Simulation summary

[TM] CsRbTlSb(010) slab [No. 44], 12.4 Å film: theoretical band-gap energy = 0.30 eV
[DFT-HSE06] Sr2GeAs2 [P21/c]: theoretical band-gap energy = 0.96 eV
[DFT-r2SCAN] ZrCuGa(110) slab [No. 216], 12.5 Å film: theoretical band-gap energy = 0.00 eV
[HSE12] CuIn2AsS2 [I-4m2], (100) surface, 8.1 Å film: theoretical band-gap energy = 0.91 eV
[DFT-r2SCAN] Ag5Al2 [I4/mmm], (110) surface, 10.8 Å film: theoretical band-gap energy = 0.00 eV
[HSE12] Ba2MgAl2As4(010) slab [No. 12], 4.0 Å film: theoretical band-gap energy = 2.07 eV
[HSE06+D3(BJ)] Nb3SBr7 [No. 156], isolated sheet, 1 layer: theoretical band-gap energy = 1.68 eV
[TM] SrInBF6 [No. 1]: theoretical band-gap energy = 2.82 eV